Computed values

## ordered Hf₀.₅Ti₀.₂₅Zr₀.₂₅O₂ in I-4, #82
r2SCAN meta-GGA results
formation energy: -3.64 eV per atom

## Hf4ZrS2Se8 in P3m1, Lu substituting for Hf (site 4 of 4), 1 in 12
r2SCAN+D3(BJ) results
lattice constant a: 3.745 Å
lattice constant c: 30.41 Å
mean distance from the doped site to its 6 nearest neighbours: 2.743 Å
change in volume per atom: -0.254 %

## PtPS in P2₁3, #198
PET-MAD-S 1.6 (machine-learned potential) results
volume: 16.5 Å³ per atom

## CaTiF₆ in C2/m, #12, Lu on the Ca site (Lu_{Ca}), 1 out of 4
r2SCAN+rVV10 results
remark: doubtful: the cells may differ in a second way, such as a distortion that only some of them made, so their differences needn't come from the stated change
substitution energy: -0.43 eV

## TiW in Pmmn, #59
r2SCAN meta-GGA results
lattice constant a: 4.502 Å
lattice constant b: 6.361 Å
lattice constant c: 9.035 Å

## ordered Hf₀.₇₅Ti₀.₂₅TaSi in Amm2, #38
DFT (PBEsol) results
calculated band gap: 0.00 eV

## Hf₄TiCrC₄ in C2/m, #12, neutral C vacancy (V_{C}) (next to 1 Cr, 3 Hf and 2 Ti), 30-atom supercell
HISS results
density of states within about 0.4 eV of the Fermi level: 0.405 states/eV per atom

## ZrCoSi in Pnma, #62, (001) surface, 14.1 Å thick film
r2SCAN meta-GGA results
surface energy: 2.68 J/m²

## Ti2TaNbCo12 in P4/mmm, Ag substituting for Ti, 1 in 4
r2SCAN meta-GGA results
density of states within about 0.4 eV of the Fermi level: 0.786 states/eV per atom
spin polarisation near the Fermi level: -86.05 %
net spin moment of the cell: 21.17 μB
largest spin moment on one atom: 1.381 μB

## Pd2Au5Zn in Pbam, neutral Au-on-Pd antisite, 32-atom cell
DFT (PBEsol) results
density of states within about 0.4 eV of the Fermi level: 0.273 states/eV per atom

## La₃MnGaS₇ in P6₃, #173, As on the S site (As_{S}) (site 1 of 3), 1 out of 14
r2SCAN meta-GGA results
remark: not the ground state
net spin moment of the cell: 9 μB
largest spin moment on one atom: 4.266 μB

## CdSbP in C2, Sn substituting for Sb, 1 in 8
HSE06 hybrid DFT results
calculated gap between filled and empty levels: 0.000 eV